crystal, space group, system, functional, result
O6 Sc1 Y3, "R3̄, No. 148", biaxially strained by +2.25% in the (101̄0) plane, HSE06, calculated minimum direct band gap 5.964 eV; E_strain 11.40 meV per atom; mean biaxial stress (tension positive) 5.838 GPa
Nb, Im-3m, -1% uniaxial strain along [001], SevenNet-l3i5 (machine-learned potential), E_strain 0.637 meV per atom; axial stress under uniaxial loading (tensile positive) -1.114 GPa
Mg2N, R-3m, -, r2SCAN+D3(BJ), density 2.305 g/cm3; average nearest-neighbour interatomic distance 2.107 angstrom; lattice constant a 3.176 angstrom; unit-cell parameter c 15.50 angstrom; mean Mg-site bond distance (CN = 3) 2.107 angstrom
C2 Cr4 Ga1 Ni1, "P6̄m2, No. 187", under uniaxial strain of +0.75% in the [112̄0] direction, PET-OMat-S (machine-learned potential), volume per atom 11 Å³/atom
Pb1 S2 Zn1, "P3m1, No. 156", -, r2SCAN, heat of formation -0.7 eV atom⁻¹
Cd1 Hg1 Mg2 Te4, "P3m1, No. 156", -, r2SCAN, volume per atom 35 Å³/atom
As5 Ce1, "P2₁/m, No. 11", under 3 GPa, PBEsol+SOC, net magnetic moment μ 0.0 μ_B/atom
Mo1 N1, "Pm3̄m, No. 221", -, r2SCAN, polycrystalline transverse sound velocity 5.074 km/s; Debye temperature from elastic constants 743.2 K